Computed values

compound  symmetry  case  functional  remark  result  observed
BaSnS2  -  (010)-oriented slab, slab thickness of about 12 Å  HSE06@PBE  -  electron affinity 1.7 eV  -
Al3In2GaSe6  -  two-dimensional structure  optB86b-vdW  doubtful  electron affinity 3.8 eV  -
Na2NiF6  No. 225  -  PBE+U  -  volume 12 Å³/atom  -
SnGeSeTe  No. 6  two-dimensional structure, 1L nanosheet  LDA  -  formation energy -0.1 eV/atom  -
YN  -  (001)-oriented slab, approximately 7 Å thick, with Sc on the outermost Y sites  PBEsol  -  work function 4.0 eV  -
In2CS  No. 156  Ti_In center (4-fold site), ε_biaxial = +1%, strain plane (0001) in the ordered-cell basis, doping level 1/18  PBEsol  doubtful  net spin moment of the cell 0.926 μB  -
Na3Cl2I(10-10) slab  No. 164  11.0 Å thick layer  HSE06  -  ionization potential 6.4 eV  -
Cd2HgF6  No. 71  -  PBEsol  -  lowest optical phonon at the zone centre (negative if imaginary) 75.68 cm⁻¹  -
defect chalcopyrite ZnIn2Se4  -  -  LDA  -  calculated widest gap near the Fermi level 0.828 eV; calculated gap between filled and empty levels 0.828 eV  band gap = 1.74 eV (thiogallate, 300 K, indirect, optical)
bcc Fe  Im-3m  (001) surface, 7.0 Å film  WC  doubtful: it includes the strain energy of another functional's geometry  surface energy 3.0 J/m2  Fe (Im-3m): mean surface energy = 1.95 J/m² (in ultra high vacuum or helium)
TaVO5(010) slab  No. 11  9.4 Å thick layer  PBE  -  surface energy 0.6 J/m2  -
Ga3Te2Se  -  Bi_Se center (site 1 of 2) in a sheet, x_Bi = 16.7%  PBEsol  doubtful  net spin moment of the cell 0.500 μB; largest spin moment on one atom 0.052 μB  -